At the transition-state theory on r2SCAN-D4//PBE0-D3(BJ) level, the gas-phase reaction Ir(acac)3 + HF → IrF(acac)2 + Hacac (acac: acetylacetonato) (remark: not checked against measurements; the saddle lies below the separated products; the barrier from the reactants' complex may be much higher) shows a lg(k′/s⁻¹) at 200 °C and 100 Pa coreactant partial pressure, pseudo-first-order of -8.2, a lg(k′/s⁻¹) at 300 °C and 100 Pa coreactant partial pressure, pseudo-first-order of -6.1 and a lg(k′/s⁻¹) at 400 °C and 100 Pa coreactant partial pressure, pseudo-first-order of -4.7.

According to transition-state theory on CCSD(T)//PBE0-D3(BJ), the gas-phase reaction Ru(MeCp)(dmpd) + NH3 → Ru(dmpd)(NH2) + MeCpH (dmpd: 2,4-dimethylpentadienyl) (remark: not checked against measurements; the saddle lies below the separated products; the barrier from the reactants' complex may be much higher) has a lg(k′/s⁻¹) at 200 °C and 100 Pa coreactant partial pressure, pseudo-first-order of -20.3, a lg(k′/s⁻¹) at 300 °C and 100 Pa coreactant partial pressure, pseudo-first-order of -16.5 and a lg(k′/s⁻¹) at 400 °C and 100 Pa coreactant partial pressure, pseudo-first-order of -13.7.

According to transition-state theory on ωB97M(2)//PBE0-D3(BJ), the gas-phase reaction Sn(dmamp)2 + HF → SnF(dmamp) + Hdmamp (dmamp: 1-dimethylamino-2-methyl-2-propoxo) (remark: not checked against measurements; the saddle lies below the separated products; the reactants first form a complex; the barrier from the reactants' complex may be much higher) has a lg(k′/s⁻¹) at 200 °C and 100 Pa coreactant partial pressure, pseudo-first-order of 5.0, a lg(k′/s⁻¹) at 300 °C and 100 Pa coreactant partial pressure, pseudo-first-order of 4.5 and a lg(k′/s⁻¹) at 400 °C and 100 Pa coreactant partial pressure, pseudo-first-order of 4.2.

At the transition-state theory on CCSD(T)//PBE0-D3(BJ) level, the gas-phase reaction AlMe2(OiPr) + HF → AlMeF(OiPr) + CH4 (remark: not checked against measurements; the reactants first form a complex; the barrier from the reactants' complex may be much higher) shows a lg(k′/s⁻¹) at 200 °C and 100 Pa coreactant partial pressure, pseudo-first-order of 3.9, a lg(k′/s⁻¹) at 300 °C and 100 Pa coreactant partial pressure, pseudo-first-order of 3.6 and a lg(k′/s⁻¹) at 400 °C and 100 Pa coreactant partial pressure, pseudo-first-order of 3.5.

According to transition-state theory on PBE0-D3(BJ), the gas-phase reaction Si(nPr)Cl3 + H2O → Si(nPr)Cl2(OH) + HCl (remark: not checked against measurements; the barrier from the reactants' complex may be much higher) has a lg(k′/s⁻¹) at 200 °C and 100 Pa coreactant partial pressure, pseudo-first-order of -6.1, a lg(k′/s⁻¹) at 300 °C and 100 Pa coreactant partial pressure, pseudo-first-order of -4.7 and a lg(k′/s⁻¹) at 400 °C and 100 Pa coreactant partial pressure, pseudo-first-order of -3.7.

According to transition-state theory on CCSD(T)//ωB97M-V, the gas-phase reaction MoBr4 + H2 → MoHBr3 + HBr (remark: not checked against measurements; oxidative addition wasn't searched) has a lg(k′/s⁻¹) at 200 °C and 100 Pa coreactant partial pressure, pseudo-first-order of -8.6, a lg(k′/s⁻¹) at 300 °C and 100 Pa coreactant partial pressure, pseudo-first-order of -6.2 and a lg(k′/s⁻¹) at 400 °C and 100 Pa coreactant partial pressure, pseudo-first-order of -4.5.

At the transition-state theory on PBE0-D3(BJ)//ωB97M-V level, the gas-phase reaction AlCl3 + H2S → AlCl2(SH) + HCl (remark: not checked against measurements; the saddle lies below the separated products; the barrier from the reactants' complex may be much higher) shows a lg(k′/s⁻¹) at 200 °C and 100 Pa coreactant partial pressure, pseudo-first-order of 3.1, a lg(k′/s⁻¹) at 300 °C and 100 Pa coreactant partial pressure, pseudo-first-order of 3.3 and a lg(k′/s⁻¹) at 400 °C and 100 Pa coreactant partial pressure, pseudo-first-order of 3.2.

According to transition-state theory on r2SCAN-D4//PBE0-D3(BJ), the gas-phase reaction MoCp2H2 + NH3 → MoCpH2(NH2) + CpH (remark: not checked against measurements; the saddle lies below the separated products; a ground state's spin is unsure; the barrier from the reactants' complex may be much higher) has a lg(k′/s⁻¹) at 200 °C and 100 Pa coreactant partial pressure, pseudo-first-order of -17.0, a lg(k′/s⁻¹) at 300 °C and 100 Pa coreactant partial pressure, pseudo-first-order of -13.6 and a lg(k′/s⁻¹) at 400 °C and 100 Pa coreactant partial pressure, pseudo-first-order of -11.2.

At the transition-state theory on ωB97M(2)//ωB97M-V level, the gas-phase reaction GaI3 + NH3 → GaI2(NH2) + HI (remark: not checked against measurements; the saddle lies below the separated products; the barrier from the reactants' complex may be much higher) shows a lg(k′/s⁻¹) at 200 °C and 100 Pa coreactant partial pressure, pseudo-first-order of -4.9, a lg(k′/s⁻¹) at 300 °C and 100 Pa coreactant partial pressure, pseudo-first-order of -3.5 and a lg(k′/s⁻¹) at 400 °C and 100 Pa coreactant partial pressure, pseudo-first-order of -2.5.

At the transition-state theory on r2SCAN-D4//PBE0-D3(BJ) level, the gas-phase reaction Co(EtCp)2 + H2 → Co(EtCp)H + EtCpH (remark: not checked against measurements; the saddle lies below the separated products; the functionals disagree widely; a ground state's spin is unsure; the products need a change of spin; oxidative addition wasn't searched) shows a lg(k′/s⁻¹) at 200 °C and 100 Pa coreactant partial pressure, pseudo-first-order of -10.2, a lg(k′/s⁻¹) at 300 °C and 100 Pa coreactant partial pressure, pseudo-first-order of -7.7 and a lg(k′/s⁻¹) at 400 °C and 100 Pa coreactant partial pressure, pseudo-first-order of -6.0.

According to transition-state theory on CCSD(T)//PBE0-D3(BJ), the gas-phase reaction ZrCp2Me2 + H2O → ZrCpMe2(OH) + CpH (remark: not checked against measurements; the barrier from the reactants' complex may be much higher) has a lg(k′/s⁻¹) at 200 °C and 100 Pa coreactant partial pressure, pseudo-first-order of -9.3, a lg(k′/s⁻¹) at 300 °C and 100 Pa coreactant partial pressure, pseudo-first-order of -7.2 and a lg(k′/s⁻¹) at 400 °C and 100 Pa coreactant partial pressure, pseudo-first-order of -5.7.

At the transition-state theory on ωB97M(2)//PBE0-D3(BJ) level, the gas-phase reaction TiEt4 + NH3 → TiEt3(NH2) + C2H6 (remark: not checked against measurements; the barrier from the reactants' complex may be much higher) shows a lg(k′/s⁻¹) at 200 °C and 100 Pa coreactant partial pressure, pseudo-first-order of -4.1, a lg(k′/s⁻¹) at 300 °C and 100 Pa coreactant partial pressure, pseudo-first-order of -3.1 and a lg(k′/s⁻¹) at 400 °C and 100 Pa coreactant partial pressure, pseudo-first-order of -2.4.

According to transition-state theory on ωB97M(2)//PBE0-D3(BJ), the gas-phase reaction GaMe2(OiPr) + NH3 → GaMe(NH2)(OiPr) + CH4 (remark: not checked against measurements; the barrier from the reactants' complex may be much higher) has a lg(k′/s⁻¹) at 200 °C and 100 Pa coreactant partial pressure, pseudo-first-order of -8.5, a lg(k′/s⁻¹) at 300 °C and 100 Pa coreactant partial pressure, pseudo-first-order of -6.6 and a lg(k′/s⁻¹) at 400 °C and 100 Pa coreactant partial pressure, pseudo-first-order of -5.3.

According to transition-state theory on ωB97M-V//PBE0-D3(BJ), the gas-phase reaction MoCl5 + NH3 → MoCl4(NH2) + HCl (remark: not checked against measurements; the barrier from the reactants' complex may be much higher) has a lg(k′/s⁻¹) at 200 °C and 100 Pa coreactant partial pressure, pseudo-first-order of -0.1, a lg(k′/s⁻¹) at 300 °C and 100 Pa coreactant partial pressure, pseudo-first-order of 0.3 and a lg(k′/s⁻¹) at 400 °C and 100 Pa coreactant partial pressure, pseudo-first-order of 0.6.

According to transition-state theory on ωB97M-V//PBE0-D3(BJ), the gas-phase reaction Mn(MeCp)(CO)3 + HF → MnF(CO)3 + MeCpH (remark: not checked against measurements; the saddle lies below the separated products; unsure, as CCSD(T) disagrees; the barrier from the reactants' complex may be much higher) has a lg(k′/s⁻¹) at 200 °C and 100 Pa coreactant partial pressure, pseudo-first-order of -14.2, a lg(k′/s⁻¹) at 300 °C and 100 Pa coreactant partial pressure, pseudo-first-order of -11.2 and a lg(k′/s⁻¹) at 400 °C and 100 Pa coreactant partial pressure, pseudo-first-order of -9.0.

According to transition-state theory on r2SCAN-D4//PBE0-D3(BJ), the gas-phase reaction Ti(OiPr)4 + H2S → Ti(OiPr)3(SH) + iPrOH (remark: not checked against measurements; the saddle lies below the separated products; the barrier from the reactants' complex may be much higher) has a lg(k′/s⁻¹) at 200 °C and 100 Pa coreactant partial pressure, pseudo-first-order of -0.4, a lg(k′/s⁻¹) at 300 °C and 100 Pa coreactant partial pressure, pseudo-first-order of 0.0 and a lg(k′/s⁻¹) at 400 °C and 100 Pa coreactant partial pressure, pseudo-first-order of 0.3.

At the transition-state theory on ωB97M-V//PBE0-D3(BJ) level, the gas-phase reaction Mo(OiPr)6 + NH3 → Mo(NH2)(OiPr)5 + iPrOH (remark: not checked against measurements; the barrier from the reactants' complex may be much higher) shows a lg(k′/s⁻¹) at 200 °C and 100 Pa coreactant partial pressure, pseudo-first-order of -9.8, a lg(k′/s⁻¹) at 300 °C and 100 Pa coreactant partial pressure, pseudo-first-order of -7.9 and a lg(k′/s⁻¹) at 400 °C and 100 Pa coreactant partial pressure, pseudo-first-order of -6.5.

At the transition-state theory on ωB97M-V//PBE0-D3(BJ) level, the gas-phase reaction TeBr2 + H2O → TeBr(OH) + HBr (remark: not checked against measurements; the barrier from the reactants' complex may be much higher) shows a lg(k′/s⁻¹) at 200 °C and 100 Pa coreactant partial pressure, pseudo-first-order of -5.5, a lg(k′/s⁻¹) at 300 °C and 100 Pa coreactant partial pressure, pseudo-first-order of -4.1 and a lg(k′/s⁻¹) at 400 °C and 100 Pa coreactant partial pressure, pseudo-first-order of -3.1.

At the transition-state theory on CCSD(T)//PBE0-D3(BJ) level, the gas-phase reaction Hf(MeCp)2Me(OMe) + HF → Hf(MeCp)2MeF + MeOH (remark: not checked against measurements; the reactants first form a complex; the barrier from the reactants' complex may be much higher) shows a lg(k′/s⁻¹) at 200 °C and 100 Pa coreactant partial pressure, pseudo-first-order of 3.4, a lg(k′/s⁻¹) at 300 °C and 100 Pa coreactant partial pressure, pseudo-first-order of 3.2 and a lg(k′/s⁻¹) at 400 °C and 100 Pa coreactant partial pressure, pseudo-first-order of 3.0.

According to transition-state theory on ωB97M-V//PBE0-D3(BJ), the gas-phase reaction Mo(OMe)6 + NH3 → Mo(NH2)(OMe)5 + MeOH (remark: not checked against measurements; the barrier from the reactants' complex may be much higher) has a lg(k′/s⁻¹) at 200 °C and 100 Pa coreactant partial pressure, pseudo-first-order of -8.2, a lg(k′/s⁻¹) at 300 °C and 100 Pa coreactant partial pressure, pseudo-first-order of -6.5 and a lg(k′/s⁻¹) at 400 °C and 100 Pa coreactant partial pressure, pseudo-first-order of -5.3.

At the transition-state theory on r2SCAN-D4//PBE0-D3(BJ) level, the gas-phase reaction SbEt3 + HF → SbEt2F + C2H6 (remark: not checked against measurements; the barrier from the reactants' complex may be much higher) shows a lg(k′/s⁻¹) at 200 °C and 100 Pa coreactant partial pressure, pseudo-first-order of -8.8, a lg(k′/s⁻¹) at 300 °C and 100 Pa coreactant partial pressure, pseudo-first-order of -6.8 and a lg(k′/s⁻¹) at 400 °C and 100 Pa coreactant partial pressure, pseudo-first-order of -5.3.

At the transition-state theory on ωB97M(2)//PBE0-D3(BJ) level, the gas-phase reaction RuCp(dmpd) + H2 → RuCpH + Hdmpd (dmpd: 2,4-dimethylpentadienyl) (remark: not checked against measurements; the saddle lies below the separated products; oxidative addition wasn't searched) shows a lg(k′/s⁻¹) at 200 °C and 100 Pa coreactant partial pressure, pseudo-first-order of -22.1, a lg(k′/s⁻¹) at 300 °C and 100 Pa coreactant partial pressure, pseudo-first-order of -16.3 and a lg(k′/s⁻¹) at 400 °C and 100 Pa coreactant partial pressure, pseudo-first-order of -12.2.

According to transition-state theory on CCSD(T)//PBE0-D3(BJ), the gas-phase reaction Rh(C5Me5)(CO)2 + H2 → RhH(CO)2 + C5Me5H (remark: not checked against measurements; the saddle lies below the separated products; oxidative addition wasn't searched) has a lg(k′/s⁻¹) at 200 °C and 100 Pa coreactant partial pressure, pseudo-first-order of -14.9, a lg(k′/s⁻¹) at 300 °C and 100 Pa coreactant partial pressure, pseudo-first-order of -11.6 and a lg(k′/s⁻¹) at 400 °C and 100 Pa coreactant partial pressure, pseudo-first-order of -9.4.

According to transition-state theory on ωB97M-V//PBE0-D3(BJ), the gas-phase reaction Al(Me-amd)3 + H2O → Al(OH)(Me-amd)2 + HMe-amd (Me-amd: N,N'-dimethylacetamidinato) (remark: not checked against measurements; the saddle lies below the separated products; the reactants first form a complex; the barrier from the reactants' complex may be much higher) has a lg(k′/s⁻¹) at 200 °C and 100 Pa coreactant partial pressure, pseudo-first-order of 2.3, a lg(k′/s⁻¹) at 300 °C and 100 Pa coreactant partial pressure, pseudo-first-order of 2.0 and a lg(k′/s⁻¹) at 400 °C and 100 Pa coreactant partial pressure, pseudo-first-order of 1.8.

At the transition-state theory on r2SCAN-D4//PBE0-D3(BJ) level, the gas-phase reaction Ru(hfac)3 + H2O → Ru(OH)(hfac)2 + Hhfac (hfac: hexafluoroacetylacetonato) (remark: not checked against measurements; the saddle lies below the separated products; a lower saddle may have been missed; the barrier from the reactants' complex may be much higher) shows a lg(k′/s⁻¹) at 200 °C and 100 Pa coreactant partial pressure, pseudo-first-order of -9.4, a lg(k′/s⁻¹) at 300 °C and 100 Pa coreactant partial pressure, pseudo-first-order of -7.3 and a lg(k′/s⁻¹) at 400 °C and 100 Pa coreactant partial pressure, pseudo-first-order of -5.9.

At the transition-state theory on r2SCAN-D4//PBE0-D3(BJ) level, the gas-phase reaction Mg(iPr-amd)2 + NH3 → Mg(NH2)(iPr-amd) + HiPr-amd (iPr-amd: N,N'-diisopropylacetamidinato) (remark: not checked against measurements; the saddle lies below the separated products; the reactants first form a complex; the barrier from the reactants' complex may be much higher) shows a lg(k′/s⁻¹) at 200 °C and 100 Pa coreactant partial pressure, pseudo-first-order of -3.0, a lg(k′/s⁻¹) at 300 °C and 100 Pa coreactant partial pressure, pseudo-first-order of -0.6 and a lg(k′/s⁻¹) at 400 °C and 100 Pa coreactant partial pressure, pseudo-first-order of 1.1.

At the transition-state theory on ωB97M(2)//PBE0-D3(BJ) level, the gas-phase reaction SiHMe(OEt)2 + NH3 → SiH(NH2)(OEt)2 + CH4 (remark: not checked against measurements; the barrier from the reactants' complex may be much higher) shows a lg(k′/s⁻¹) at 200 °C and 100 Pa coreactant partial pressure, pseudo-first-order of -21.2, a lg(k′/s⁻¹) at 300 °C and 100 Pa coreactant partial pressure, pseudo-first-order of -17.3 and a lg(k′/s⁻¹) at 400 °C and 100 Pa coreactant partial pressure, pseudo-first-order of -14.5.

At the transition-state theory on PBE0-D3(BJ) level, the gas-phase reaction TiMe4 + H2S → TiMe3(SH) + CH4 (remark: not checked against measurements; the barrier from the reactants' complex may be much higher) shows a lg(k′/s⁻¹) at 200 °C and 100 Pa coreactant partial pressure, pseudo-first-order of -0.4, a lg(k′/s⁻¹) at 300 °C and 100 Pa coreactant partial pressure, pseudo-first-order of 0.2 and a lg(k′/s⁻¹) at 400 °C and 100 Pa coreactant partial pressure, pseudo-first-order of 0.7.

According to transition-state theory on ωB97M-V//PBE0-D3(BJ), the gas-phase reaction WCp2H2 + H2O → WCp2H(OH) + H2 (remark: not checked against measurements; the barrier from the reactants' complex may be much higher) has a lg(k′/s⁻¹) at 200 °C and 100 Pa coreactant partial pressure, pseudo-first-order of -21.3, a lg(k′/s⁻¹) at 300 °C and 100 Pa coreactant partial pressure, pseudo-first-order of -17.1 and a lg(k′/s⁻¹) at 400 °C and 100 Pa coreactant partial pressure, pseudo-first-order of -14.2.

According to transition-state theory on ωB97M(2)//PBE0-D3(BJ), the gas-phase reaction MoOCl4 + SiH4 → Mo(O)HCl3 + SiH3Cl (remark: not checked against measurements) has a lg(k′/s⁻¹) at 200 °C and 100 Pa coreactant partial pressure, pseudo-first-order of -5.4, a lg(k′/s⁻¹) at 300 °C and 100 Pa coreactant partial pressure, pseudo-first-order of -3.9 and a lg(k′/s⁻¹) at 400 °C and 100 Pa coreactant partial pressure, pseudo-first-order of -2.9.

According to transition-state theory on CCSD(T)//PBE0-D3(BJ), the gas-phase reaction Ga(OMe)3 + NH3 → Ga(NH2)(OMe)2 + MeOH (remark: not checked against measurements; the saddle lies below the separated products; the reactants first form a complex; the barrier from the reactants' complex may be much higher) has a lg(k′/s⁻¹) at 200 °C and 100 Pa coreactant partial pressure, pseudo-first-order of 4.6, a lg(k′/s⁻¹) at 300 °C and 100 Pa coreactant partial pressure, pseudo-first-order of 4.2 and a lg(k′/s⁻¹) at 400 °C and 100 Pa coreactant partial pressure, pseudo-first-order of 4.0.

According to transition-state theory on ωB97M-V, the gas-phase reaction WF5 + NH3 → WF4(NH2) + HF (remark: not checked against measurements; the reactants first form a complex; the barrier from the reactants' complex may be much higher) has a lg(k′/s⁻¹) at 200 °C and 100 Pa coreactant partial pressure, pseudo-first-order of 2.8, a lg(k′/s⁻¹) at 300 °C and 100 Pa coreactant partial pressure, pseudo-first-order of 2.7 and a lg(k′/s⁻¹) at 400 °C and 100 Pa coreactant partial pressure, pseudo-first-order of 2.6.